Calculated properties

At the ωB97X-D3(BJ) level, gaseous SnCl3(hfac)⁻ (doublet, anion of: trichloro(hexafluoroacetylacetonato)tin) shows a Hirshfeld spin population on the hexafluoroacetylacetonato ligand of 0.98.